First-principles data

Task: estimate the r²SCAN with half a core hole result for an O atom (neighbours Ga at 1.82 Å (which has 4 O), Zn at 1.96 Å (5 O), Zn at 1.98 Å (4 O)) in amorphous InGaZnO4 (a-InGaZnO4) (defect-free, quenched sample 8, rearranged to a lower form, 1 eV broadening, energy scale calibrated to ZnO's measured peak) (remark: not checked against measurements; a learned potential made the glass).
Answer: peak cross-section of the O K-edge absorption (1st of 3 peaks) 0.93 Mb, peak cross-section of the O K-edge absorption (2nd of 3 peaks) 1.07 Mb and peak cross-section of the O K-edge absorption (3rd of 3 peaks) 0.61 Mb